First-principles data

| Crystal | Symmetry | Theory | n$_o$(589 nm) | Refractive index along the c axis at 589 nm |
|---|---|---|---|---|
| trigonal SnNaCsF$_6$ | P312 | r2SCAN shifted to the HSE06 gap | 1.38 | 1.37 |